Simulation summary

When ordered ZnS₀.₅Se₀.₅ [P3m1] (+0.5% biaxial strain parallel to (0001)) is calculated with PBE+D3(BJ), the harmonic mean of the directional hole effective masses is 0.344 m_0, the elastic strain energy is 0.408 meV/atom and the average in-plane stress (tensile positive) is 0.557 GPa.

When Fe6PbO8 [I4/mmm] is calculated with PBE+U, the largest local magnetic moment (spin contribution) is 3.730 μ_B.

When Cs₂RbPb₃I₉ [P-3m1] is calculated with PET-OMAD-S (machine-learned potential), the lowest optical-branch frequency at the BZ center (negative for an imaginary mode) is -26.62 cm-1.

When Cu₄Sn₂SiGeO₁₂ [R3] is calculated with r²SCAN+rVV10, the largest local magnetic moment (spin contribution) is 0.729 μ_B.